Simulation summary

single Na atom adsorbed on Rh(110) by transition-state theory on PBEsol (remark: the same calculation in r2SCAN+rVV10 missed its lab check on barriers) -> surface-diffusion hop rate per path, second-lowest-barrier direction, 25 °C 83000 s⁻¹, surface-diffusion hop rate per path, second-lowest-barrier direction, 100 °C 2.7e+06 s⁻¹, surface-diffusion hop rate per path, second-lowest-barrier direction, 250 °C 1.4e+08 s⁻¹, surface-diffusion hop rate per path, second-lowest-barrier direction, 400 °C 1.3e+09 s⁻¹
a single Al adatom on W(211) by transition-state theory on r2SCAN+rVV10 with PBEsol's prefactor (remark: this method missed its lab check on barriers; the program warned about an electronic state; the slab's magnetism may be an artefact) -> surface-diffusion hop rate per path, second-lowest-barrier direction, 25 °C 2.4e-18 s⁻¹, surface-diffusion hop rate per path, second-lowest-barrier direction, 100 °C 3.2e-12 s⁻¹, surface-diffusion hop rate per path, second-lowest-barrier direction, 250 °C 3.1e-05 s⁻¹, surface-diffusion hop rate per path, second-lowest-barrier direction, 400 °C 0.23 s⁻¹
single Ru adatom on a pseudomorphic Mo overlayer two atomic layers thick on Ru(0001) by transition-state theory on PBEsol (remark: not checked against measurements; the search for paths was incomplete; a lower route may have been missed; the adatom is partly embedded, or the surface buckles under it; the added element's arrangement is assumed; the prefactor is assumed, and may be tenfold off) -> surface-diffusion hop rate per path, second-lowest-barrier direction, 25 °C 4.4e+06 s⁻¹, surface-diffusion hop rate per path, second-lowest-barrier direction, 100 °C 9.4e+07 s⁻¹, surface-diffusion hop rate per path, second-lowest-barrier direction, 250 °C 3.4e+09 s⁻¹, surface-diffusion hop rate per path, second-lowest-barrier direction, 400 °C 2.6e+10 s⁻¹
single gallium adatom on a bare InAs(110) surface by transition-state theory on HSE06//r2SCAN+rVV10 with r2SCAN+rVV10's prefactor (remark: the same calculation in r2SCAN+rVV10 missed its lab check on barriers) -> surface-diffusion hop rate per path, second-lowest-barrier direction, 25 °C 95000 s⁻¹, surface-diffusion hop rate per path, second-lowest-barrier direction, 100 °C 2.8e+06 s⁻¹, surface-diffusion hop rate per path, second-lowest-barrier direction, 250 °C 1.3e+08 s⁻¹, surface-diffusion hop rate per path, second-lowest-barrier direction, 400 °C 1.1e+09 s⁻¹
single tin adatom on a bare GaN(10-10) surface by transition-state theory on PBEsol with r2SCAN+rVV10's prefactor (remark: the same calculation in r2SCAN+rVV10 missed its lab check on barriers) -> surface-diffusion hop rate per path, second-lowest-barrier direction, 25 °C 2.7e-12 s⁻¹, surface-diffusion hop rate per path, second-lowest-barrier direction, 100 °C 1.8e-07 s⁻¹, surface-diffusion hop rate per path, second-lowest-barrier direction, 250 °C 0.058 s⁻¹, surface-diffusion hop rate per path, second-lowest-barrier direction, 400 °C 65 s⁻¹
single Au atom adsorbed on Cu(110) by transition-state theory on r2SCAN+rVV10 (remark: this method missed its lab check on barriers) -> surface-diffusion hop rate per path, second-lowest-barrier direction, 25 °C 5.9e-08 s⁻¹, surface-diffusion hop rate per path, second-lowest-barrier direction, 100 °C 0.00051 s⁻¹, surface-diffusion hop rate per path, second-lowest-barrier direction, 250 °C 15 s⁻¹, surface-diffusion hop rate per path, second-lowest-barrier direction, 400 °C 4700 s⁻¹
lone Ge adatom on the dehydroxylated, siloxane-reconstructed α-quartz SiO2(0001) surface by transition-state theory on PBEsol with r2SCAN+rVV10's prefactor (remark: the same calculation in r2SCAN+rVV10 missed its lab check on barriers; the prefactor is assumed, and may be tenfold off) -> surface-diffusion hop rate per path, second-lowest-barrier direction, 25 °C 9.9e+08 s⁻¹, surface-diffusion hop rate per path, second-lowest-barrier direction, 100 °C 4.9e+09 s⁻¹, surface-diffusion hop rate per path, second-lowest-barrier direction, 250 °C 3e+10 s⁻¹, surface-diffusion hop rate per path, second-lowest-barrier direction, 400 °C 8.1e+10 s⁻¹
adsorbed Rh monomer on the clean (001) surface of beta-Mo2N by transition-state theory on RPBE with rev-vdW-DF2's prefactor (remark: the same calculation in r2SCAN+rVV10 missed its lab check on barriers) -> surface-diffusion hop rate per path, second-lowest-barrier direction, 25 °C 1.4e-07 s⁻¹, surface-diffusion hop rate per path, second-lowest-barrier direction, 100 °C 0.00088 s⁻¹, surface-diffusion hop rate per path, second-lowest-barrier direction, 250 °C 19 s⁻¹, surface-diffusion hop rate per path, second-lowest-barrier direction, 400 °C 4700 s⁻¹